First-principles data

Calculations on an As dangling bond (backed by two Ga and one In) with added OH near the interface of Al2O3 on In0.5Ga0.5As(110) (0.6 Å beneath interface 1 in In₀.₅Ga₀.₅As, upper (110) In₀.₅Ga₀.₅As–Al₂O₃ interface) with r2SCAN meta-GGA (remark: one site in one model; the passivant doesn't stay bonded at the defect; the defect moves or rebonds away from this site; its depth differs with its charge; this method missed its lab check) yield a O-H bond length (charge state -2) of 0.970 Å, a harmonic O-H stretch wavenumber (charge state -2) of 3645 cm-1, an anharmonic O-H stretch wavenumber (charge state -2) of 3445 cm-1, a harmonic O-D stretch wavenumber (charge state -2) of 2653 cm-1 and an anharmonic O-D stretch wavenumber (charge state -2) of 2547 cm-1.
With r2SCAN meta-GGA, we obtain for a normal C–C bond with one extra H close to the SiO₂/4H-SiC interface on the polar faces (model 4) (distance from interface 1 1.1 Å, within 4H-SiC, (0001) Si-face in contact with SiO₂) (remark: one site in one model; the passivant doesn't stay bonded at the defect; this method missed its lab check) a O-H bond length (charge state +1) of 1.009 Å, a harmonic O-H stretch wavenumber (charge state +1) of 2911 cm-1, an anharmonic O-H stretch wavenumber (charge state +1) of 2489 cm-1, a harmonic O-D stretch wavenumber (charge state +1) of 2119 cm-1 and an anharmonic O-D stretch wavenumber (charge state +1) of 1902 cm-1.
With r2SCAN meta-GGA, we obtain for a three-N-backbonded Ga dangling bond plus OH near the interface between SiO₂ and the polar faces of Al₀.₂₅Ga₀.₇₅N (depth 0.5 Å in Al₀.₂₅Ga₀.₇₅N from interface 1 between metal-polar (0001) Al₀.₂₅Ga₀.₇₅N and SiO₂) (remark: one site in one model; the passivant also bonds to other atoms; this method missed its lab check) a O-H bond length (charge state 0) of 0.967 Å, a harmonic O-H stretch wavenumber (charge state 0) of 3744 cm-1, an anharmonic O-H stretch wavenumber (charge state 0) of 3573 cm-1, a harmonic O-D stretch wavenumber (charge state 0) of 2726 cm-1 and an anharmonic O-D stretch wavenumber (charge state 0) of 2634 cm-1.